Compound  Space group  experiment  Method  Result
Bi2KO6Rb  Fm-3m  -  r²SCAN  density 7.05 g/cm³; energy above competing phases 82 meV/atom; cohesive energy 3.52 eV/atom; states at Fermi level 0.41 per eV per atom
KAuBiBr  P4/nmm  -  optB86b-vdW  density 6.46 g/cm³; energy above competing phases 293 meV/atom; states at Fermi level 0.08 per eV per atom
monoclinic molybdenum ditelluride  -  density 7.67 g/cm³ (β, monoclinic); MoTe2 (P63/mmc): cohesive energy 4.05 eV per atom (heats of formation)  r²SCAN+rVV10  density 7.46 g/cm³; energy above competing phases 15 meV/atom; cohesive energy 3.96 eV/atom; states at Fermi level 0.212 per eV per atom
AgAsP2Si2  Imm2  -  r²SCAN  density 4.13 g/cm³; energy above competing phases 38 meV/atom; cohesive energy 3.74 eV/atom; states at Fermi level 0.13 per eV per atom
Cd2IP  I-42d  -  r²SCAN  density 4.93 g/cm³; energy above competing phases -14 meV/atom; cohesive energy 2.09 eV/atom
thionyl fluoride  Cm  -  r²SCAN+rVV10  density 2.24 g/cm³; energy above competing phases 17 meV/atom; cohesive energy 3.56 eV/atom
chalcopyrite silver aluminum sulfide  -  density 3.94 g/cm³ (chalcopyrite)  r²SCAN+rVV10  density 3.94 g/cm³; cohesive energy 4.17 eV/atom
TiNbO2  R-3m  -  r²SCAN  density 6.08 g/cm³; energy above competing phases 55 meV/atom; cohesive energy 6.66 eV/atom; states at Fermi level 0.42 per eV per atom
Cu2NaO3  Pmmn  -  r²SCAN  density 4.60 g/cm³; energy above competing phases 62 meV/atom; cohesive energy 3.86 eV/atom; states at Fermi level 0.28 per eV per atom